Computed values

(Hf0.5Ti0.5)O2 glass was studied in r²SCAN+rVV10 (remark: a learned potential made the glass), where its density equals 6.820 g/cm^3, its E equals 127 GPa, its mean cationic coordination number ⟨CN⟩ equals 6.09, its average nearest-neighbor bond length equals 2.031 angstrom and its formation energy equals -3.51 eV/atom.
Within r2SCAN, iron-yttrium-phosphorus glass (68 at.% Fe, 10 at.% Y and 22 at.% P) (remark: a learned potential made the glass) is found to have a density of 6.430 g/cm^3, a CN_avg of 11.6, an average nearest-neighbor bond length of 2.657 angstrom and a formation energy of -0.285 eV/atom.
Within r²SCAN+rVV10, Si28.6B7.1O57.2N7.1 glass (remark: a learned potential made the glass) is found to have a density of 2.199 g/cm^3, an E of 68.9 GPa, a mean cationic coordination number ⟨CN⟩ of 3.79, an average nearest-neighbor bond length of 1.598 angstrom and a formation energy of -2.64 eV/atom.
Within r²SCAN+rVV10, Ta-Bi-Pb-O glass (cation ratio Ta:Bi:Pb = 50:27:23) (remark: a learned potential made the glass) is found to have a density of 8.175 g/cm^3, an E of 60.5 GPa, a mean cationic coordination number ⟨CN⟩ of 5.59, an average nearest-neighbor bond length of 2.189 angstrom and a formation energy of -2.38 eV/atom.
Sb4TeSe5 glass was studied in r²SCAN+rVV10 (remark: a learned potential made the glass), where its density equals 5.316 g/cm^3, its E equals 18.8 GPa, its CN_avg equals 2.55, its average nearest-neighbor bond length equals 2.687 angstrom and its formation energy equals -0.164 eV/atom.
copper-gold-lanthanum-phosphorus glass (55 at.% Cu, 20 at.% Au, 20 at.% La and 5 at.% P) was studied in r2SCAN (remark: a learned potential made the glass), where its density equals 9.355 g/cm^3, its CN_avg equals 11.1, its average nearest-neighbor bond length equals 2.878 angstrom and its formation energy equals -0.344 eV/atom.
iron-cobalt-boron glass (68 at.% Fe, 20 at.% Co and 12 at.% B) was studied in r2SCAN (remark: a learned potential made the glass), where its density equals 7.701 g/cm^3, its CN_avg equals 12.5, its average nearest-neighbor bond length equals 2.511 angstrom and its formation energy equals 0.0417 eV/atom.
Within r²SCAN+rVV10, amorphous Sb50Ga13Ge7S30 (remark: a learned potential made the glass) is found to have a density of 5.045 g/cm^3, an E of 36.7 GPa, a CN_avg of 3.09, an average nearest-neighbor bond length of 2.622 angstrom and a formation energy of -0.182 eV/atom.
amorphous Si65Y35 oxynitride with 30% N was studied in r²SCAN+rVV10 (remark: a learned potential made the glass), where its density equals 3.685 g/cm^3, its E equals 113 GPa, its mean cationic coordination number ⟨CN⟩ equals 4.83, its average nearest-neighbor bond length equals 1.987 angstrom and its formation energy equals -2.67 eV/atom.
amorphous Co79B21 was studied in r2SCAN (remark: a learned potential made the glass), where its density equals 8.355 g/cm^3, its CN_avg equals 12.2, its average nearest-neighbor bond length equals 2.396 angstrom and its formation energy equals 0.0334 eV/atom.
Within r²SCAN+rVV10, Zn-W-Mg-O glass (cation ratio Zn:W:Mg = 75:20:5) (remark: a learned potential made the glass) is found to have a density of 5.833 g/cm^3, an E of 66.2 GPa, a mean cationic coordination number ⟨CN⟩ of 4.42, an average nearest-neighbor bond length of 1.952 angstrom and a formation energy of -1.83 eV/atom.
Within a learned potential, germanium-arsenic-tellurium-selenium glass (30 at.% Ge, 27 at.% As, 35.3 at.% Te and 7.7 at.% Se) is found to have a density of 5.015 g/cm^3, an atomic density (N) of 32.44 atoms/nm³ and a ⟨CN⟩ of 2.933.
Within r2SCAN, amorphous Mo44B40Co10W6 (remark: a learned potential made the glass) is found to have a density of 9.306 g/cm^3, an average nearest-neighbor bond length of 2.522 angstrom and a formation energy of -0.0862 eV/atom.
Within r2SCAN, gold-nickel-phosphorus glass (40 at.% Au, 35 at.% Ni and 25 at.% P) (remark: a learned potential made the glass) is found to have a density of 11.90 g/cm^3, a CN_avg of 10.1, an average nearest-neighbor bond length of 2.626 angstrom and a formation energy of -0.139 eV/atom.
amorphous Ge50As20Te30 was studied in r²SCAN+rVV10 (remark: a learned potential made the glass), where its density equals 5.408 g/cm^3, its E equals 39.0 GPa, its CN_avg equals 3.21, its average nearest-neighbor bond length equals 2.585 angstrom and its formation energy equals 0.0909 eV/atom.
Al-Pb-O glass (cation ratio Al:Pb = 72:28) was studied in r²SCAN+rVV10 (remark: a learned potential made the glass), where its density equals 4.918 g/cm^3, its E equals 77.0 GPa, its mean cationic coordination number ⟨CN⟩ equals 4.43, its average nearest-neighbor bond length equals 2.012 angstrom and its formation energy equals -2.75 eV/atom.
Zn-W-Ge-Ga-O glass (cation ratio Zn:W:Ge:Ga = 50:20:16:14) was studied in r²SCAN+rVV10 (remark: a learned potential made the glass), where its density equals 5.584 g/cm^3, its E equals 63.0 GPa, its mean cationic coordination number ⟨CN⟩ equals 4.49, its average nearest-neighbor bond length equals 1.904 angstrom and its formation energy equals -1.87 eV/atom.
Within r²SCAN+rVV10, germanium-antimony-tellurium-selenium glass (20 at.% Ge, 5 at.% Sb, 25 at.% Te and 50 at.% Se) (remark: a learned potential made the glass) is found to have a density of 4.712 g/cm^3, an E of 16.3 GPa, a CN_avg of 2.50, an average nearest-neighbor bond length of 2.501 angstrom and a formation energy of -0.104 eV/atom.
Within r²SCAN+rVV10, amorphous Sb5Te49Se46 (remark: a learned potential made the glass) is found to have a density of 5.247 g/cm^3, an E of 18.2 GPa, a CN_avg of 2.25, an average nearest-neighbor bond length of 2.650 angstrom and a formation energy of 0.0767 eV/atom.
amorphous Ti83Zr17 oxide was studied in r²SCAN+rVV10 (remark: a learned potential made the glass), where its density equals 4.314 g/cm^3, its E equals 131 GPa, its mean cationic coordination number ⟨CN⟩ equals 5.90, its average nearest-neighbor bond length equals 1.984 angstrom and its formation energy equals -3.36 eV/atom.
gallium-germanium-arsenic-sulfur glass (11 at.% Ga, 11.5 at.% Ge, 24 at.% As and 53.5 at.% S) was studied in a learned potential, where its density equals 3.266 g/cm^3, its atomic density (N) equals 38.45 atoms/nm³ and its ⟨CN⟩ equals 2.754.
Within r²SCAN+rVV10, amorphous Zn75W20Ga5 oxide (remark: a learned potential made the glass) is found to have a density of 5.819 g/cm^3, an E of 69.2 GPa, a mean cationic coordination number ⟨CN⟩ of 4.40, an average nearest-neighbor bond length of 1.947 angstrom and a formation energy of -1.81 eV/atom.
Within r²SCAN+rVV10, germanium-tellurium-selenium glass (35 at.% Ge, 15 at.% Te and 50 at.% Se) (remark: a learned potential made the glass) is found to have a density of 4.585 g/cm^3, an E of 19.5 GPa, a CN_avg of 2.70, an average nearest-neighbor bond length of 2.450 angstrom and a formation energy of -0.133 eV/atom.
amorphous Si52Al31B17 oxide was studied in r²SCAN+rVV10 (remark: a learned potential made the glass), where its density equals 2.358 g/cm^3, its E equals 70.7 GPa, its mean cationic coordination number ⟨CN⟩ equals 3.88, its average nearest-neighbor bond length equals 1.635 angstrom and its formation energy equals -2.92 eV/atom.
Ti-Nb-Ta-Hf-O glass (cation ratio Ti:Nb:Ta:Hf = 30:26:24:20) was studied in r²SCAN+rVV10 (remark: a learned potential made the glass), where its density equals 5.953 g/cm^3, its E equals 98.2 GPa, its mean cationic coordination number ⟨CN⟩ equals 5.74, its average nearest-neighbor bond length equals 1.982 angstrom and its formation energy equals -3.18 eV/atom.
amorphous Si25Ge5Te45Se25 was studied in r²SCAN+rVV10 (remark: a learned potential made the glass), where its density equals 4.293 g/cm^3, its E equals 15.7 GPa, its CN_avg equals 2.62, its average nearest-neighbor bond length equals 2.481 angstrom and its formation energy equals -0.123 eV/atom.
Within r2SCAN, cobalt-molybdenum-boron glass (72 at.% Co, 6 at.% Mo and 22 at.% B) (remark: a learned potential made the glass) is found to have a density of 8.449 g/cm^3, a CN_avg of 12.1, an average nearest-neighbor bond length of 2.414 angstrom and a formation energy of 0.0445 eV/atom.
Within r²SCAN+rVV10, Bi-Pb-Ti-Zr-O glass (cation ratio Bi:Pb:Ti:Zr = 70:15:9:6) (remark: a learned potential made the glass) is found to have a density of 7.861 g/cm^3, an E of 42.3 GPa, a mean cationic coordination number ⟨CN⟩ of 5.02, an average nearest-neighbor bond length of 2.246 angstrom and a formation energy of -1.66 eV/atom.
Within r²SCAN+rVV10, Si26.7Mg17O28.1N28.1 glass (remark: a learned potential made the glass) is found to have a density of 2.917 g/cm^3, an E of 158 GPa, a mean cationic coordination number ⟨CN⟩ of 4.28, an average nearest-neighbor bond length of 1.865 angstrom and a formation energy of -2.02 eV/atom.
molybdenum-tungsten-boron glass (37 at.% Mo, 23 at.% W and 40 at.% B) was studied in r2SCAN (remark: a learned potential made the glass), where its density equals 11.30 g/cm^3, its CN_avg equals 11.3, its average nearest-neighbor bond length equals 2.576 angstrom and its formation energy equals -0.0255 eV/atom.
Si42O5.8N52.2 glass was studied in r²SCAN+rVV10 (remark: a learned potential made the glass), where its density equals 3.008 g/cm^3, its E equals 249 GPa, its mean cationic coordination number ⟨CN⟩ equals 4.02, its average nearest-neighbor bond length equals 1.733 angstrom and its formation energy equals -1.22 eV/atom.
Si-Li-O glass (cation ratio Si:Li = 75:25) was studied in r²SCAN+rVV10 (remark: a learned potential made the glass), where its density equals 2.272 g/cm^3, its E equals 63.6 GPa, its mean cationic coordination number ⟨CN⟩ equals 3.90, its average nearest-neighbor bond length equals 1.709 angstrom and its formation energy equals -2.88 eV/atom.